K1 Li1 Se1 in P4/nmm, no spin by r2SCAN => bulk modulus 26 GPa